DFT results

half-Heusler MgNiBi
functional: r2SCAN
magnetization M: 0.00 μ_B/atom

Ni₂CuZn₂Si in P4/mmm, No. 123
functional: PBEsol
calculated band gap: 0.00 eV

MnSn₂O₅ in Cmcm, No. 63
functional: HSE06
maximum atomic magnetic moment μ_max: 4.11 Bohr magnetons
magnetization: 0.00 T
energy of the lowest non-ferromagnetic order relative to the ferromagnetic state: -10 meV per magnetic atom

BaYPd₃ in Immm, No. 71
functional: r2SCAN
cell volume per atom: 24.1 Å³/atom

Mg₉Zn₃As₄Te₆ in P3m1, No. 156
functional: r2SCAN+rVV10
cell volume per atom: 22.9 Å³/atom

AuGe in Pnma
functional: a learned potential, on a structure that the potential relaxed and DFT didn't
equilibrium volume V0 from ML force field relaxation only (no DFT relaxation): 18.92 Å³/atom
MLIP formation energy (MLIP-relaxed structure, no DFT relaxation): 0.136 eV per atom
MLP-predicted formation energy with respect to competing phases for a structure relaxed by the MLP only, without DFT: 136 meV/atom

cadmium germanium nitride in I4̄2d, No. 122
functional: HSE06+D3
calculated direct gap Eg^dir: 2.18 eV
bandgap calculated with spin–orbit coupling (SOC): 2.18 eV
density ρ: 6.97 g/cm^3
energy above the lowest-energy combination of other phases: 43 meV/atom

Cd₂TeO₅(010) in Cmcm, No. 63
functional: r2SCAN
E_surf: 0.72 J/m^2